DFT results

According to DFT-LDA, the point defect Sr_La in La1 Nb1 Si3 (P6₃/mmc, no. 194) (1 in 6) has a density of states within about 0.4 eV of the Fermi level of 0.431 states/eV per atom.